DFT results

| Crystal | Space group | Case | Theory | Remark | Result |
|---|---|---|---|---|---|
| CuAu-ordered InGaSb2 | P-4m2 | interstitial H | r2SCAN+rVV10, against HSE06's band edges | - | defect's deepest level, from the nearer band edge 0.10 eV; defect's donor level, below the conduction-band bottom 0.10 eV; defect's acceptor level, above the valence-band top 0.31 eV; formation energy of interstitial H⁺ at the valence-band top 1.63 eV |
| orthorhombic scandium(III) molybdate | - | Zn interstitial defect | r2SCAN, against HSE06's band edges | - | defect's deepest level, from the nearer band edge 1.33 eV |
| monoclinic PdMgSm2O6 | P2_1/c, no. 14 | Ca incorporated on the Sm sublattice | r2SCAN, against HSE06's band edges | 4f levels left out | defect's deepest level, from the nearer band edge 0.45 eV; defect's acceptor level, above the valence-band top 0.45 eV |
| cubic ordered Mg0.25Cd0.75O | P-43m, no. 215 | Ni interstitial defect | r2SCAN, against HSE06's band edges | - | defect's deepest level, from the nearer band edge 0.28 eV |
| rock-salt cadmium(II) sulfide | Fm-3m, no. 225 | H interstitial defect | a hydrogen-like model (on r2SCAN+rVV10's band mass) | a hydrogen-like estimate | defect's deepest level, from the nearer band edge 0.00 eV; defect's donor level, below the conduction-band bottom 0.00 eV |
| monoclinic TeSO4 | Cc, no. 9 | Cu incorporated on the Te sublattice | r2SCAN, against HSE06's band edges | - | defect's deepest level, from the nearer band edge 1.31 eV |
| Bi3(Se2O5)(SeO3)3F | P21 | As on Se's site | r2SCAN, against HSE06's band edges | - | defect's deepest level, from the nearer band edge 2.05 eV; dopant acceptor level above the valence-band top 2.05 eV |
| sillenite Bi12GeO20 | - | Al interstitial defect | r2SCAN, against HSE06's band edges | - | defect's deepest level, from the nearer band edge 0.82 eV |
| tetragonal In2ZnGeN4 | I-42m, no. 121 | Mg incorporated on the In sublattice | a hydrogen-like model (on r2SCAN's band mass) | a hydrogen-like estimate | defect's deepest level, from the nearer band edge 0.07 eV; dopant acceptor level above the valence-band top 0.07 eV |
| wurtz-stannite CdAg2SiS4 | - | Al interstitial defect | r2SCAN, against HSE06's band edges | - | defect's deepest level, from the nearer band edge 0.75 eV |
| monoclinic Be2Ge2As3P | C2, no. 5 | Li incorporated on the Be sublattice | a hydrogen-like model (on r2SCAN's band mass) | a hydrogen-like estimate | defect's deepest level, from the nearer band edge 0.04 eV; dopant acceptor level above the valence-band top 0.04 eV |
| trigonal Y2CI2 | P-3m1, no. 164 | H interstitial defect | a hydrogen-like model (on r2SCAN+rVV10's band mass) | a hydrogen-like estimate | defect's deepest level, from the nearer band edge 0.01 eV; defect's donor level, below the conduction-band bottom 0.01 eV |
| tetragonal SnZn2SiP4 | I-4, no. 82 | Li incorporated on the Zn sublattice | a hydrogen-like model (on r2SCAN's band mass) | a hydrogen-like estimate | defect's deepest level, from the nearer band edge 0.04 eV; dopant acceptor level above the valence-band top 0.04 eV |
| monoclinic TeSe4 | Cc, no. 9 | Sb incorporated on the Te sublattice | r2SCAN+rVV10, against HSE06's band edges | - | defect's deepest level, from the nearer band edge 0.20 eV; defect's donor level, below the conduction-band bottom 1.15 eV; dopant acceptor level above the valence-band top 0.20 eV |
| alpha-Si3N4 | P31c | Zn on Si's site | r2SCAN, against HSE06's band edges | - | defect's deepest level, from the nearer band edge 1.97 eV; peak of the defect's emission 3.39 eV; defect's classical barrier to capture 3.73 eV |
| orthorhombic ordered Sb2Se1.5S1.5 | Pmc2_1, no. 26 | Sn incorporated on the Sb sublattice | r2SCAN+rVV10, against HSE06's band edges | - | defect's deepest level, from the nearer band edge 0.60 eV; defect's donor level, below the conduction-band bottom 0.89 eV; defect's acceptor level, above the valence-band top 0.60 eV; defect's classical barrier to capture 0.51 eV; peak energy of the acceptor's emission 0.85 eV |
| M-yttrium orthotantalate | - | Mg interstitial defect | r2SCAN, against HSE06's band edges | - | defect's deepest level, from the nearer band edge 1.21 eV |
| α-stannous tungstate | - | Al interstitial defect | r2SCAN, against HSE06's band edges | - | defect's deepest level, from the nearer band edge 0.72 eV |
| orthorhombic ordered GaAl2O5 | Pnnm, no. 58 | Mg incorporated on the Al sublattice | r2SCAN, against HSE06's band edges | - | defect's deepest level, from the nearer band edge 1.88 eV; dopant acceptor level above the valence-band top 1.88 eV |
| monoclinic GaNa3Se3 | P2_1/c, no. 14 | As incorporated on the Se sublattice | r2SCAN+rVV10, against HSE06's band edges | - | defect's deepest level, from the nearer band edge 1.49 eV; defect's donor level, below the conduction-band bottom 2.51 eV; dopant acceptor level above the valence-band top 1.49 eV |
| rhombohedral MoY6O12 | R-3, no. 148 | Zr incorporated on the Mo sublattice | r2SCAN, against HSE06's band edges | - | defect's deepest level, from the nearer band edge 1.04 eV |
| FeSi-type RuSi | P213 | interstitial Al | r2SCAN, against HSE06's band edges | - | defect's deepest level, from the nearer band edge 0.32 eV |
| monoclinic CdMg2Se3 | Cc, no. 9 | H interstitial defect | r2SCAN+rVV10, against HSE06's band edges | - | defect's deepest level, from the nearer band edge 1.09 eV; defect's donor level, below the conduction-band bottom 1.09 eV; defect's acceptor level, above the valence-band top 1.79 eV; formation energy of interstitial H⁺ at the valence-band top 0.32 eV |
| monoclinic HgAg2SiTe2Se2 | C2, no. 5 | Al interstitial defect | r2SCAN+rVV10, against HSE06's band edges | - | defect's deepest level, from the nearer band edge 0.39 eV |